Simulation summary

compound  space group  system  method  remark  result
Hf3PSe3  I4132  (110) surface  r²SCAN+rVV10  -  surface energy 1.0 J/m^2
Ag6PdF12  R-3  -  HSE06  -  calculated Eg 0.0 eV
Cu2ZnGeTe3S  Cm  (0 1 0) facet  r2SCAN  on (010), next to Cu, Te and Zn  adsorption energy ΔE_ads of H2 dissociated into neighboring fragments, calculated with r2SCAN 0.49 eV
InGa7Sb8  F-43m  interstitial Cl  the study of a defect (r²SCAN+rVV10, against HSE06's band edges)  -  defect formation energy (DFE) with EF at the center of the band gap, under defect-favoring growth conditions 2.54 eV; midgap interstitial formation energy E_form relative to the elemental phase 0.72 eV
Na4WO5  P-1  -  G0W0 from r²SCAN (with r²SCAN's spin-orbit coupling added)  -  calculated G0W0+SOC direct band gap 5.92 eV; smallest vertical gap minus band gap by single-shot GW including spin-orbit effects 0.00 eV
AgMgGaTe3  Cm  (0 1 0) facet  r2SCAN  -  surface energy 0.3 J/m^2
Ag2InGaTe4  I-4  -  r2SCAN  -  density ρ 5.84 g/cm^3; energy above the convex hull of competing phases 1 meV per atom; cohesive energy 2.86 eV per atom
Y5Si4  P21/c  (011) surface  r2SCAN  -  vacuum work function 3.5 eV
Nd(OH)2Br  P21/m  -  r2SCAN  -  average volume per atom 14 Å³ per atom
Ba8IrO2  C2/m  (021) surface  r²SCAN+rVV10  -  vacuum work function 2.3 eV
CuGe12Si16P3  P1  -  r2SCAN  -  average volume per atom 21 Å³ per atom
Pd5Ga3  Pbam  -  PBEsol  -  modulus of rigidity (G) 45 GPa; tensile modulus 124 GPa
Cu16Fe8RhSi7Se32  C2  -  r2SCAN  -  net spin moment 0.0 μB/atom
Sm2Ti2O7  Fd-3m  -  r2SCAN  -  modulus of rigidity (G) 107 GPa; tensile modulus 274 GPa
CoGa3  P42/mnm  (1 1 1) facet  r2SCAN  -  E_ads(F) from r2SCAN -1.037 eV
Pr3CBr5  P-1  -  r²SCAN+rVV10  4f levels left out  calculated Eg 0.6 eV
Ca7SiN6  Pbcn  -  TASK  -  calculated difference between the minimum direct gap and the fundamental gap with the TASK functional 0.00 eV
Mg17Zn9NiO27  R3m  (11-23) surface  r2SCAN  perhaps lowered by a distortion  surface energy 2.0 J/m^2
NiBi3  Im-3  -  r²SCAN+rVV10  -  net spin moment 0.0 μB/atom
dolomite-type BaTi(BO3)2  -  -  HSE06  -  calculated smallest direct band-gap energy Eg,dir 4.24 eV
Ta2Cu  I4/mmm  (1 1 4) facet  r2SCAN  -  vacuum work function 4.0 eV
Li3MgPd2  Pmm2  -  r²SCAN+rVV10  -  average volume per atom 15 Å³ per atom
Nd4InSe3  I4/mmm  -  r2SCAN  -  K0 67 GPa
Li2ZnCl4  Fd-3m  hydrogen interstitial  r²SCAN, against HSE06's band edges  -  donor ionisation energy (EC − ED) 2.31 eV; ionisation energy of the defect's deepest level with respect to the closer band edge 2.31 eV; defect acceptor level above the valence band edge 3.50 eV; H⁺ interstitial formation energy at the valence band edge -1.11 eV
M-LiTa3O8  -  -  r2SCAN  -  net spin moment 0.0 μB/atom
MnCo5Ga4  P4/mmm  -  r2SCAN  -  formation energy per atom -0.2 eV per atom
Rb2InGe4As7  Cm  -  r²SCAN+rVV10  -  formation energy per atom -0.3 eV per atom
Zn2TeSe  R3m  -  r²SCAN+rVV10  -  modulus of rigidity (G) 27 GPa; tensile modulus 70 GPa
lautite (CuAsS)  Pnma  -  HSE06  -  calculated smallest direct band-gap energy Eg,dir 0.95 eV; calculated band-gap energy (incl. SOC) 0.57 eV
Ca2HgZnS4  I-42m  -  HSE06  -  calculated smallest direct band-gap energy Eg,dir 2.66 eV; calculated band-gap energy (incl. SOC) 2.51 eV
Sr3Sn2O7  Cmcm  -  DD-r²SCANH with spin-orbit coupling  -  calculated Eg 5.4 eV
CaLaMnNbO6  Pc  -  r²SCAN+U  -  highest magnetic moment on any atom 4.19 μB; μ0M 0.00 T; energetic preference for ferromagnetism over the lowest-lying alternative ordering -7 meV per magnetic atom